(110)-oriented orthorhombic RuCo4Ni3 surface (Pmm2, orthorhombic), slab thickness = 4.1 Å; PBEsol; average nearest-neighbor distance ⟨d_NN⟩ 2.380 angstrom; slab thickness d between the centres of the outermost atoms 1.973 angstrom; minimum atomic pair distance r_min 2.323 angstrom
(11-20)-oriented rhombohedral Fe3CoNi surface (R3m, rhombohedral), slab thickness = 7.4 Å; PBEsol (remark: not the ground state); average nearest-neighbor distance ⟨d_NN⟩ 2.378 angstrom; slab thickness d between the centres of the outermost atoms 6.373 angstrom; minimum atomic pair distance r_min 2.321 angstrom
(110)-oriented orthorhombic Cd4S3Se surface (Pmn21, orthorhombic), slab thickness = 10.9 Å; HSE06; average nearest-neighbor distance ⟨d_NN⟩ 2.505 angstrom; slab thickness d between the centres of the outermost atoms 10.59 angstrom; minimum atomic pair distance r_min 2.424 angstrom
(11-20)-oriented trigonal Pb3SSe2 surface (P-3m1, trigonal), slab thickness = 4.3 Å; r2SCAN; average nearest-neighbor distance ⟨d_NN⟩ 2.772 angstrom; slab thickness d between the centres of the outermost atoms 2.074 angstrom; minimum atomic pair distance r_min 2.714 angstrom
(010)-oriented orthorhombic LaCuO3 surface (Ama2, orthorhombic), slab thickness = 6.3 Å; HSE06; average nearest-neighbor distance ⟨d_NN⟩ 1.939 angstrom; slab thickness d between the centres of the outermost atoms 4.195 angstrom; minimum atomic pair distance r_min 1.788 angstrom
Ti2O3, film, in (11-20) orientation,, ≈8 Å thick, O → S substitution at the outermost O sites; PBEsol; average nearest-neighbor distance ⟨d_NN⟩ 2.023 angstrom; thickness d from the bottommost to the topmost atom 8.036 angstrom; distance from a substituent to the closest unsubstituted atom of the slab 2.285 angstrom
(110)-oriented cubic Ti2CrIr surface (Fm-3m, cubic), slab thickness = 6.4 Å; r2SCAN; average nearest-neighbor distance ⟨d_NN⟩ 2.601 angstrom; slab thickness d between the centres of the outermost atoms 4.426 angstrom; minimum atomic pair distance r_min 2.521 angstrom
(110)-oriented tetragonal TiRhCu surface (I4mm, tetragonal), slab thickness = 4.4 Å; r2SCAN; average nearest-neighbor distance ⟨d_NN⟩ 2.449 angstrom; slab thickness d between the centres of the outermost atoms 2.228 angstrom; minimum atomic pair distance r_min 2.395 angstrom